DFT results

Q: What does HISS give for Ag1 Au3 Sn3(0001) surface [R-3] (11.5 Å slab) (remark: doubtful)?
A: The density of states within about 0.2 eV of the Fermi energy is 0.300 states/eV per atom.

Q: What does LDA give for Ba1 P1 Pd1(100) surface [I4₁md] (10.9 Å slab)?
A: The density of states within about 0.2 eV of the Fermi energy is 0.661 states/eV per atom.

Task: estimate the HSE06 result for Eu1 Hg3(0001) surface [P6₃/mmc] (7.6 Å slab) (remark: not the ground state; doubtful).
Answer: density of states within about 0.2 eV of the Fermi energy 0.525 states/eV per atom

Q: What does optB88-vdW give for Au2 Cu1 Pd2(110) surface [C2/m] (10.6 Å slab)?
A: The density of states within about 0.2 eV of the Fermi energy is 0.591 states/eV per atom.

Q: What does r2SCAN give for Au1 Gd1 Sn1 [P6₃mc]?
A: The density of states within about 0.2 eV of the Fermi energy is 0.163 states/eV per atom, the spin polarization near E_F is 53.92 % and the largest atomic spin magnetic moment is 7.098 μ_B.

Task: estimate the PBEsol result for the (001) surface of BaIn4Bi2 [P42/mnm] (8.0 Å film).
Answer: density of states within about 0.2 eV of the Fermi energy 0.383 states/eV per atom

Task: estimate the BEEF-vdW result for the (100) surface of FeCoGa [I4mm] (4.3 Å film).
Answer: density of states within about 0.2 eV of the Fermi energy 0.901 states/eV per atom, spin polarization near E_F -53.13 % and largest atomic spin magnetic moment 2.735 μ_B

Q: What does r2SCAN give for Pb1 Yb1(110) surface [P4/mmm] (7.5 Å slab) (remark: doubtful)?
A: The density of states within about 0.2 eV of the Fermi energy is 2.380 states/eV per atom.

Task: estimate the PBEsol result for Ag1 W1 [Cmme].
Answer: density of states within about 0.2 eV of the Fermi energy 0.491 states/eV per atom and ⟨v_F⟩ 5.631 10⁵ m/s

Q: What does r2SCAN+rVV10 give for Ru3 Ti4 W1(110) surface [P4/mmm] (8.6 Å slab)?
A: The density of states within about 0.2 eV of the Fermi energy is 0.872 states/eV per atom.

Task: estimate the PBEsol result for Mn1 Pd4 Ti3(110) surface [P4/mmm] (10.9 Å slab).
Answer: density of states within about 0.2 eV of the Fermi energy 0.845 states/eV per atom, spin polarization near E_F -18.17 % and largest atomic spin magnetic moment 2.015 μ_B

Q: What does PBEsol give for Si8 Ta1 W3(001) surface [C2/m] (7.9 Å slab)?
A: The density of states within about 0.2 eV of the Fermi energy is 0.523 states/eV per atom.